{"formula": "(0001)-oriented wurtzite Ga₀.₆₇Sc₀.₃₃N between shorted (110)-oriented tungsten electrodes", "case": "8 cation planes thick, ordered alloy with zigzag chains of the rarer cation, bcc W strained to fit the film, single domain, at the interface that the polarization points toward", "xc": "r2SCAN+rVV10", "remark": "not checked against measurements; an interface reacted", "areal number density of film N to electrode W contacts [per nm²]": 1.2, "smallest interatomic separation between film-side N and electrode-side W [Å]": 2.49, "average N(film)–W(electrode) contact distance [Å]": 2.49, "areal number density of film Ga to electrode W contacts [per nm²]": 18.8, "smallest interatomic separation between film-side Ga and electrode-side W [Å]": 2.64, "average Ga(film)–W(electrode) contact distance [Å]": 2.94}